CH$_3$CH$_2$OH* → CH$_3$CH$_2$O* + H* on Ru(0001) already carrying 2.9 × 10¹⁴ PF$_3$/cm², simulation cell of 1.02 nm² in the surface plane
functional: RPBE//rev-vdW-DF2
activation energy from the adsorbed reactant: 0.91 eV
reverse activation energy relative to the separately adsorbed products: 1.31 eV
transition-state destabilization relative to the clean surface, both energies referenced to the gas (positive = less stable): 0.05 eV

one Sc atom on free-standing monolayer 1H-MoTe2 with two Te vacancies, one in each face and as close as they can be
functional: rev-vdW-DF2 on r2SCAN+rVV10 geometries
remark: not checked against measurements; a trap on the path costs more to leave; leaving the opening costs more
permeation barrier across the sheet, referenced to the landing site: 0.89 eV

Ge(110) whose top-layer Ge atoms each carry one F, etch step (*Ge)(*GeF)2GeF + H(g) → (*GeF)2GeHF + *Ge• (H• breaking the Ge-Ge back bond), lateral cell area of 1.36 nm²
functional: r2SCAN+rVV10
remark: this method missed its lab check on barriers; no saddle was found; semilocal DFT tends to lower or remove radicals' barriers
activation energy referenced to the starting configuration of the path: 0.00 eV

clean hexagonal La$_2$O$_3$(0001), Si atom (bonded to 3 C and Cl) of intact adsorbed SiMe3Cl, at a coverage of 0.83/nm²
functional: r2SCAN ΔSCF on r2SCAN+rVV10 geometries
remark: not checked against measurements; at best metastable, as a reacted form is lower; a little less sure, as it converged slowly
Si 2p3/2 BE shift referenced to Si attached to 3 C and one Cl in chlorotrimethylsilane vapor: -0.49 eV
final-state contribution to the Si 2p3/2 core-level shift vs. Si bonded to 3 C and Cl in gas-phase SiMe3Cl: -1.03 eV

gaseous GeH2, name: germylene
functional: binary-encounter-Bethe (BEB) theory on G0W0 levels//ωB97X-D3(BJ)
remark: not checked against measurements
total electron impact ionisation cross-section at 70 eV: 4.99 Å²
total electron impact ionisation cross-section at 100 eV: 4.48 Å²
total electron impact ionisation cross-section at 200 eV: 3.18 Å²
total electron impact ionisation cross-section at 500 eV: 1.71 Å²
total electron impact ionisation cross-section at 1000 eV: 0.998 Å²

low quartz (silica), Os$_\text{Si}$, charge -1, spin 3/2, about C2 symmetry, nucleus: Si with 4 O at 1.60 to 1.63 Å, 3.01 Å from the atom with the most spin, mean of 2 alike
functional: DFT-HSE06
Voronoi atomic spin population ρ: 0.004 electrons
s-orbital spin population in the atom's PAW sphere: 0.001 electrons
l = 1 component of the spin population in the atom's PAW sphere: 0.002 electrons
d-orbital spin population in the atom's PAW sphere: 0.003 electrons

N dangling bond (backed by two Si) with Se in place of the N near the interface of SiO2 on Si3N4, 4.4 Å into the a-Si$_3$N$_4$ from interface 1
functional: DFT-r2SCAN
remark: one site in one model; shallow levels aren't counted
stable charge state at the VBM of amorphous Si$_3$N$_4$: 1 e
q at E$_F$ = E$_{CBM}$ of amorphous Si$_3$N$_4$: 0.00 e

cubic nickel monoaluminide (space group Pm$\bar{3}$m, No. 221), vacancy-assisted Cr migration, occupying the Ni lattice site, associated with a missing Ni atom
functional: optB86b-vdW on r2SCAN geometries
remark: the same calculation in r2SCAN missed its lab check; an upper bound
Q at fixed vacancy concentration: 2.48 eV

cubic trinickel silicide (space group Pm$\bar{3}$m, No. 221), Ag$_\text{Ni}$
functional: RPBE on r2SCAN geometries
remark: not checked against measurements
solution energy of Ag relative to bulk Ag and bulk Ni: 1.78 eV

a single Co adatom at a B step (with a triangular microfacet) of Mg(0001)
functional: transition-state theory on r2SCAN+rVV10
remark: this method missed its lab check on barriers; the search for paths was incomplete; the adatom is metastable, as it's lower once it enters or rearranges the surface; a saddle lies slightly off the traced path; the prefactor is assumed, and may be tenfold off; only a scale, as the barrier is under 3 kT
step-edge exchange rate per path for adatom descent at 25 °C: 1.1e+12 s⁻¹
step-edge exchange rate per path for adatom descent at 100 °C: 1.2e+12 s⁻¹
step-edge exchange rate per path for adatom descent at 250 °C: 1.5e+12 s⁻¹
step-edge exchange rate per path for adatom descent at 400 °C: 1.6e+12 s⁻¹

defect-free freestanding 1H-WSe$_2$ monolayer with one F atom on it
functional: HSE06-D3(BJ) on r2SCAN+rVV10 geometries
remark: r2SCAN+rVV10 missed the one such barrier measured; partly strain, at r2SCAN+rVV10's lattice constant
ΔE from the free atom to the saddle point for through-sheet diffusion: 1.90 eV
energy of the penetration transition state referenced to ½ F$_2$: 2.66 eV

cubic zirconium carbide (space group Fm$\bar{3}$m, No. 225), Cd$_\text{i}$ diffusion
functional: DFT-r2SCAN
Bader charge of Cd in the lowest-energy configuration: -0.41 e
m_Cd, lowest-energy state: 0 μB
defect-induced volume change upon relaxation, lowest-energy state: 28.3 Å^3
shortest Cd–C interatomic distance in the most stable configuration: 2.51 Å
shortest Cd–Zr interatomic distance in the most stable configuration: 2.61 Å

InGaZnO$_4$ in the amorphous state, Ga atom (bonded to 4 O; 3.61 Å from the defect) at an O vacancy with one H 3.5 Å away (charge -1; as H on metal; the missing O was bonded to 3 In and 1 Ga; the metals nearest to the vacant site are In at 1.6 Å, In at 1.8 Å, In at 2.2 Å, Zn at 3.5 Å and Ga at 3.6 Å)
functional: LAK on r2SCAN geometries
remark: such values missed their lab check; a learned potential made the glass; metals trap two of the electrons, and in HSE06 such forms are almost never as stable as charge +1
⁷¹Ga QCC (C_Q): -12.1 MHz

B4 zinc oxide, Mg$_\text{Zn}$–Li$_\text{i}$ center, charge +1, Cs symmetry, local vibrational mode: the highest of 5
functional: DFT-r2SCAN
remark: may lie within the host's longitudinal optical band
KE(defect Li)/KE(mode): 0.34
fractional contribution to the mode's kinetic energy from the largest contributor of 3 oxygen atoms 1.92 Å from the defect's lithium: 0.07
KE(O)/KE(mode) for O at 1.92 Å from defect Li (2nd highest ratio of 3 such atoms): 0.05
fractional contribution to the mode's kinetic energy from the larger contributor of 2 oxygen atoms 1.96 Å from the defect's magnesium: 0.03
KE(O)/KE(mode) for O at 1.92 Å from defect Li (3rd highest ratio of 3 such atoms): 0.02
kinetic energy distribution (KED) fraction for the more weakly contributing of 2 O atoms located 1.96 Å from the defect Mg: 0.02

reaction Mo(CH2CHCH2)Cp(CO)2* → Mo(CH2CHCH2)Cp(CO)* + CO* on Mo(110) precovered with 9.1 CO per nm², simulation cell of 1.75 nm² in the surface plane
functional: optB88-vdW//rev-vdW-DF2
remark: the same calculation in rev-vdW-DF2 missed its lab check on clean surfaces' barriers; any barrier to entering the layer is left out
transition-state level on the energy profile, with the gas-phase reactant as zero: -1.07 eV

interstitial H in amorphous In-Ga-Zn oxide (In:Ga:Zn = 1:1:4), 156-atom sample no. 5
functional: HSE06 (relaxed in HSE06) + transition-state theory with r2SCAN prefactors
remark: a learned potential made the glass; the activation energy is too high, to judge by measurements
log10 of the frequency factor D$_0$ for diffusion in cm²/s, charge +1, 100–400 °C: -0.3